compound	system	method	remark	transition level above valence band of amorphous InGaZnO4 (+1/-1) [eV]
Al substituting for Ga together with added F near the amorphous SiO2/amorphous InGaZnO4 interface (structural model 2)	4.1 Å into the amorphous InGaZnO4 from interface 1	TASK	one site in one model; one charge is only metastable; the glass itself may hold the carrier; includes a wider rearrangement of the stack; involves a charge at which the stack's own anions bond to each other; the same calculation in HSE06 missed its lab check	-0.09